compound  symmetry  system  method  remark  substitution energy [eV]
In4N3As  Pmm2, orthorhombic  Ge substituting for In (next to 2 N), 1 out of 16  MACE-MPA-0 (machine-learned potential)  -  0.3
KAgF6 (potassium silver fluoride)  R-3m, rhombohedral  Hg substituting for Ag, 1 out of 4  PBEsol  doubtful: two programs disagree under PBEsol  0.6
InGaAlSb3  P3m1  Ge substituting for In (site 1 of 2), 1 in 6  HSE06  doubtful: it includes the strain energy of another functional's geometry  1.2
AlB2-type niobium diboride  P6/mmm, hexagonal  In substituting for Nb, 1 out of 8  TPSS  doubtful: it includes the strain energy of another functional's geometry  5.5
Zn2GeO4 (zinc germanate)  I4_1/amd, tetragonal  Bi substituting for Ge, 1 out of 4  HSE06  doubtful: it includes the strain energy of another functional's geometry  3.6
orthorhombic cadmium stannate  -  C substituting for O (5-fold site), 1 out of 16  PBEsol  -  7.4
Li2Cu2TeO6  C2/m, monoclinic  Cd substituting for Li, 1 out of 8  BEEF-vdW  doubtful: it includes the strain energy of another functional's geometry  2.3
V8W  I4/mmm  Mn substituting for V (14-fold site), 1 in 24  HSE06  -  1.0
calcium metagermanate perovskite  Pnma, orthorhombic  Na substituting for Ca, 1 out of 8  r2SCAN+D3(BJ)+SOC  -  5.3
HgZn2SSe2  Pm, monoclinic  Ga substituting for Zn (site 2 of 4), 1 out of 8  TPSS  doubtful: it includes the strain energy of another functional's geometry  0.9
YNiGe (yttrium nickel germanide)  Pnma, orthorhombic  Ta substituting for Y, 1 out of 8  r2SCAN+rVV10  -  1.9
LiCu2SbSe4  I-42m  Pb substituting for Sb, 1 in 4  PBEsol  -  0.0